With r²SCAN, we obtain for a neutral Al vacancy (7-fold site) in SrCu2Al3 (Cmcm) (24-atom cell) a mean outward shift of the defect site's first shell of neighbours of -0.001 Å and a largest shift of a host atom of 0.157 Å.
With DFT-LDA, we obtain for a neutral Sn vacancy (next to 2 Ge and 2 Sn) in Si2GeSn (Pmm2) (32-atom cell, from the pure elements) (remark: doubtful: it includes the strain energy of another functional's geometry) a formation energy of 0.63 eV.
With MACE-MPA-0 (machine-learned potential), we obtain for a (010)-oriented CdTe surface (Pbca, no. 61) (13.8 Å thin film) a surface energy of 0.09 J/m².
Calculations on V<sub>Hf</sub><sup>×</sup> in HfS<sub>2</sub> (Fd-3m, no. 227) (calculated in a cell of 24 atoms) with mBJ (remark: doubtful: the cell, or its vacuum, may be too small for this result) yield a computed widest gap near the Fermi level of 1.797 eV and a computed gap between filled and empty levels of 1.797 eV. As measured, undoped HfS2 (P-3m1) has a band gap of 1.96 eV (indirect).
With r²SCAN, we obtain for Ca substituting for Mg in Mg2ScPd (Cmcm) (1 in 12) a density of states within about 0.4 eV of the Fermi level of 0.629 states/eV per atom.
With SG4, we obtain for Bi<sub>Ta</sub> in A15 Ta<sub>3</sub>Au (substitution level 1/24) a density of states within about 0.4 eV of the Fermi level of 0.973 states/eV per atom.
Calculations on Bi<sub>Sb</sub> in ordered KPbAs<sub>0.5</sub>Sb<sub>0.5</sub> (P3m1, no. 156) (substitution level 1/4) with revTPSS (remark: doubtful: it includes the strain energy of another functional's geometry) yield a substitution energy of 0.25 eV.
Calculations on V<sub>Ta</sub><sup>×</sup> in TaCo<sub>7</sub> (Fm-3m, no. 225) (calculated in a cell of 32 atoms) with GGA-PBEsol yield a density of states within about 0.4 eV of the Fermi level of 1.218 states/eV per atom, a spin polarisation near the Fermi level of -48.10 %, a net spin moment of the cell of 37.9 μB and a largest spin moment on one atom of 1.749 μB.
Calculations on Te substituting for Hf in cubic Hf3N4 (I-43d) (1 in 24) with r2SCAN+rVV10 yield a substitution energy of 8.72 eV.
Calculations on the (001) surface of Nb2O2F3 (C2/c) (13.4 Å film) with r²SCAN yield a density of states within about 0.2 eV of the Fermi level of 0.309 states/eV per atom.
Calculations on a (010)-oriented ordered Hg<sub>0.5</sub>Zn<sub>0.5</sub>S<sub>0.5</sub>Se<sub>0.5</sub> surface (Pm, no. 6) (14.1 Å thin film) with DFT-LDA (remark: doubtful: it includes the strain energy of another functional's geometry) yield a surface energy of 0.39 J/m².
Calculations on V<sub>Pb</sub><sup>×</sup> in HPbSeBr (C2/m, no. 12) (calculated in a cell of 24 atoms) with r2SCAN+rVV10 yield a mean outward shift of the defect site's first shell of neighbours of 0.464 Å and a largest shift of a host atom of 2.202 Å.